r2SCAN gives K<sub>2</sub>Cd<sub>2</sub>BP<sub>3</sub> (Cmcm) a net magnetization of 0.0 μB per atom.
r2SCAN predicts that Fe3Co3Pd2 (R-3m) has a net magnetization of 1.9 μB per atom.
PBE predicts that NbNiGa (Cmcm) has a net magnetization of 0.0 μB per atom.
r2SCAN predicts that Ti4CoNi (P4/mmm) has a net magnetization of 0.1 μB per atom.
PBE predicts that TiMnCo<sub>4</sub>Si<sub>2</sub> (titanium manganese cobalt silicide) (P4/mmm) has a net magnetization of 0.9 μB per atom.
r²SCAN+U predicts that CaNi<sub>2</sub>O<sub>4</sub> (calcium nickel oxide) (I4<sub>1</sub>/a) has a net magnetization of 0.0 μB per atom.
r2SCAN predicts that Cs<sub>2</sub>(BF<sub>4</sub>)Cl (I4/mcm) has a net magnetization of 0.0 μB per atom.
r2SCAN predicts that PbHf(BO<sub>3</sub>)<sub>2</sub> (P2<sub>1</sub>) has a net magnetization of 0.0 μB per atom.
r²SCAN+rVV10 predicts that KFe<sub>2</sub>S<sub>2</sub> (potassium iron sulfide) (I4/mmm) has a net magnetization of 0.0 μB per atom.
r²SCAN+D4 predicts that P<sub>2</sub>TeSBr<sub>4</sub> (P1) has a net magnetization of 0.0 μB per atom.
r2SCAN predicts that CsNp2O7 (P21) (remark: the magnetic order is undecided) has a net magnetization of 0.0 μB per atom.
r²SCAN+U gives Nd2CoPtO6 (P21/c) (remark: 4f moments left out) a net magnetization of 0.0 μB per atom.